Computed values

formula, case, theory, remark, result
β-Ga2O3(010) prehydroxylated to 5.8 terminal and 5.8 bridging OH per nm² and then modified by exchanging 8.7 OH per nm² for Cl, "reaction OH(surface) + 1/2 Cl2(g) → Cl(surface) + 1/2 O2(g) + 1/2 H2(g), 1.37 nm² surface cell", HSE06//r²SCAN+rVV10, "not checked against measurements; a rebuilt layer, which a real surface needn't reach", mean reaction energy (from zero up to this coverage) 1.48 eV
"initially bare Si0.5Ge0.5(100), with buckled dimers (p(2×2)), after adsorbing 3.3 HCl per nm²", "reaction HCl(g) → HCl(surface, split or whole), 1.23 nm² surface cell", r²SCAN+rVV10, this method missed its lab check on metals; one random arrangement of the alloy, mean reaction energy (from zero up to this coverage) -2.56 eV; mean reaction energy (from 1.6 per nm² up to this coverage) -2.65 eV
initially bare (110) surface of rutile TiO2 after exchanging 3.5 oxygen atoms per square nanometer for 2 bromine atoms apiece, "reaction O(surface) + Br2(g) → 2 Br(surface) + 1/2 O2(g), 1.15 nm² surface cell", HSE06//r²SCAN+rVV10, not checked against measurements; sensitive to the slab's thickness, mean reaction energy (from zero up to this coverage) 1.14 eV
"F-covered Ge(100) at 15.6 F atoms/nm², starting from the clean p(2×2) buckled-dimer surface", "reaction 1/2 F2(g) → F(surface), 1.28 nm² surface cell", rev-vdW-DF2//r²SCAN+rVV10, "r2SCAN+rVV10 missed its lab check on metals; a rebuilt layer, which a real surface needn't reach", mean reaction energy (from zero up to this coverage) -3.27 eV; mean reaction energy (from 12.5 per nm² up to this coverage) -3.08 eV
"initially bare amorphous Al2O3, after adsorbing 9.9 HCl per nm²", "reaction HCl(g) → HCl(surface, split or whole), 1.11 nm² cell", rev-vdW-DF2//r²SCAN+rVV10, "not checked against measurements; a rebuilt layer, which a real surface needn't reach; one patch of a glass that a learned potential made", mean reaction energy (from zero up to this coverage) -1.00 eV; mean reaction energy (from 7.2 per nm² up to this coverage) -0.48 eV
initially clean Si(111)-(2×2) adatom–rest-atom surface after adsorption of 1.3 H atoms per nm², "reaction H(g) → H(surface), 1.53 nm² surface cell", r²SCAN+rVV10, this method missed its lab check on metals, mean reaction energy (from zero up to this coverage) -3.28 eV
"Cl/NiSi(010) (coverage 7.1 atoms nm⁻², clean starting surface, Pnma cell with b shortest)", "reaction HCl(g) → Cl(surface) + 1/2 H2(g), 1.13 nm² surface cell", RPBE//r²SCAN+rVV10, "not checked against measurements; a rebuilt layer, which a real surface needn't reach; the starting surface has a lower form", mean reaction energy (from zero up to this coverage) -0.70 eV
"hydroxylated monoclinic HfO2(001), with 7.6 bridging OH per nm², after replacing 7.6 OH per nm² by Cl", "reaction OH(surface) + 1/2 Cl2(g) → Cl(surface) + 1/2 O2(g) + 1/2 H2(g), 1.05 nm² cell", HSE06//r²SCAN+rVV10, not checked against measurements, mean reaction energy (from zero up to this coverage) 1.84 eV
rearranged OH-terminated amorphous InGaZnO4 after adsorption of 6.9 HCl/nm², "reaction HCl(g) → HCl(surface, split or whole), 1.16 nm² surface cell", HSE06//r²SCAN+rVV10, "not checked against measurements; a rebuilt layer, which a real surface needn't reach; one patch of a glass that a learned potential made", mean reaction energy (from zero up to this coverage) -1.26 eV; mean reaction energy (from 5.2 per nm² up to this coverage) -1.29 eV
"GaN(0001) surface with 3/4 ML OH and 1/4 ML H2O atop Ga, after substitution of Cl for 2.9 OH per nm²", "reaction OH(surface) + HCl(g) → Cl(surface) + H2O(g), 1.05 nm² surface cell", RPBE//r²SCAN+rVV10, not checked against measurements; the polar slab has an unscreened field; the starting surface has a lower form, mean reaction energy (from zero up to this coverage) -0.40 eV; mean reaction energy (from 1.0 per nm² up to this coverage) -0.36 eV
clean Al(111) surface after uptake of 1.2 I atoms/nm², "reaction I(g) → I(surface), 0.83 nm² surface cell", rev-vdW-DF2//r²SCAN+rVV10, r2SCAN+rVV10 missed its lab check, mean reaction energy (from zero up to this coverage) -2.51 eV
silanol-terminated alpha-quartz SiO2 (0001) surface (9.7 geminal OH/nm²) after a HF uptake of 1.4 molecules/nm², "reaction HF(g) → HF(surface, split or whole), 1.44 nm² surface cell", r²SCAN+rVV10, not checked against measurements, mean reaction energy (from zero up to this coverage) -0.74 eV; mean reaction energy (from 0.7 per nm² up to this coverage) -0.75 eV